Q: What does transition-state theory on HSE06-D3(BJ)//r²SCAN+rVV10 with a CCSD(T) cluster correction give for the etch step (*O)3Si(NH2) + HF(g) → (*O)3SiF + NH3(g) (HF replacing NH2, with a neighbouring group of the surface as the proton's relay) on α-cristobalite SiO2(101) with 4.9 NH2 per nm² (1.63 nm² cell) (remark: r2SCAN+rVV10 missed its lab check on barriers; the surface is metastable, as it has a lower form)?
A: The log10 of the reaction rate per free site in s⁻¹ from the gas phase at 1 Torr and 25 °C is -12.3, the log10 of the reaction rate per free site in s⁻¹ from the gas phase at 1 Torr and 250 °C is -6.5, the log10 of the reaction rate per free site in s⁻¹ from the gas phase at 1 Torr and 600 °C is -3.5, the log10 k (k in s⁻¹, reaction from the adsorbed state, 25 °C) is -10.6, the log10 k (k in s⁻¹, reaction from the adsorbed state, 250 °C) is -1.1 and the log10 k (k in s⁻¹, reaction from the adsorbed state, 600 °C) is 3.9.

Task: estimate the transition-state theory on ωB97M-V//r²SCAN+rVV10 with a CCSD(T) cluster correction result for the reaction Si2H6(g) + H* → Si2H5* + H2(g) (exchange with a surface group; the molecule's Si atom gives one of its own H atoms to the leaving group, and takes the surface's) at a surface Ge atom on hydrogen-passivated germanium (110) surface (1.36 nm² slab cell) (remark: not checked against measurements).
Answer: log10 of the reaction rate per free site in s⁻¹ from the gas at 1 Torr and 300 °C -13.9, log10 of the reaction rate per free site in s⁻¹ from the gas at 1 Torr and 400 °C -11.2, log10 of the reaction rate per free site in s⁻¹ from the gas at 1 Torr and 500 °C -9.2, log10 of the surface reaction rate constant in s⁻¹, starting from the adsorbed state, at 300 °C -6.1, log10 of the surface reaction rate constant in s⁻¹, starting from the adsorbed state, at 400 °C -3.2 and log10 of the surface reaction rate constant in s⁻¹, starting from the adsorbed state, at 500 °C -1.1

Q: What does transition-state theory on RPBE//r²SCAN+rVV10 give for the etch step (*Si)2(*SiH)Si• + CHF3(g) → (*Si)2(*SiH)SiF + CHF2(g) (the dangling bond taking F from CHF3) on (2×1)-reconstructed Si(100) surface with each dimer atom capped by a single H (periodic slab with a lateral area of 1.18 nm²) (remark: r2SCAN+rVV10 missed its lab check on barriers; semilocal DFT tends to lower or remove radicals' barriers)?
A: The log10 of the reaction rate per free site in s⁻¹ from the gas phase at 1 Torr and 25 °C is -16.9, the log10 of the reaction rate per free site in s⁻¹ from the gas phase at 1 Torr and 250 °C is -8.3 and the log10 of the reaction rate per free site in s⁻¹ from the gas phase at 1 Torr and 600 °C is -3.5.

Task: estimate the transition-state theory on HSE06-D3(BJ)//r²SCAN+rVV10 with a CCSD(T) cluster correction result for the reaction NH3(g) + H* → NH2* + H2(g) (exchange with a surface group; the two bonds swap partners) at a surface Si atom on H-covered 4H-SiC(11-20) (1.07 nm² cell) (remark: not checked against measurements).
Answer: log10 of the reaction rate per free site (s⁻¹) from the gas phase at 1 Torr and 1100 °C -5.2, log10 of the reaction rate per free site (s⁻¹) from the gas phase at 1 Torr and 1350 °C -3.9 and log10 of the reaction rate per free site (s⁻¹) from the gas phase at 1 Torr and 1600 °C -2.8

Task: estimate the transition-state theory on rev-vdW-DF2//r²SCAN+rVV10 result for the reaction Ga(CH3)3(g) + H* → Ga(CH3)2* + CH4(g) (exchange with a surface group; the two bonds swap partners) at a surface Ge atom next to Si on Si(001)-2×1 with H termination (periodic cell with a 2.36 nm² cross section) (remark: not checked against measurements).
Answer: log10 of the reaction rate per free site (s⁻¹) from the gas phase at 1 Torr and 400 °C -2.2, log10 of the reaction rate per free site (s⁻¹) from the gas phase at 1 Torr and 600 °C -1.3, log10 of the reaction rate per free site (s⁻¹) from the gas phase at 1 Torr and 800 °C -0.8, log10 of the reaction rate per free site (s⁻¹) from the gas phase at 1 Torr and 1000 °C -0.4, base-10 logarithm of the forward reaction rate constant (s⁻¹) from the adsorbed complex at 400 °C 6.1 and base-10 logarithm of the forward reaction rate constant (s⁻¹) from the adsorbed complex at 600 °C 7.5

Q: What does transition-state theory on RPBE//r²SCAN+rVV10 give for the etch step (*N)TiF3 + HCl(g) → *NH + TiClF3(g) (HCl breaking the last Ti-N back bond; once the site has reacted with 2 HF; Ti in place of the reacting Si atom; the site also has a dative bond to *NH; the site also has a dative bond to *NH2) on (0001)-oriented β-Si₃N₄ covered by NH₂ and NH species at respective areal densities of 6.0 and 6.0 per nm² (periodic slab with a lateral area of 1.50 nm²) (remark: r2SCAN+rVV10 missed its lab check on barriers; a higher saddle may lie on the way; a lower path may exist; the reference surface relaxed to a lower form)?
A: The log10 of the reaction rate per free site in s⁻¹ from the gas phase at 1 Torr and 250 °C is -28.7 and the log10 of the reaction rate per free site in s⁻¹ from the gas phase at 1 Torr and 600 °C is -16.1.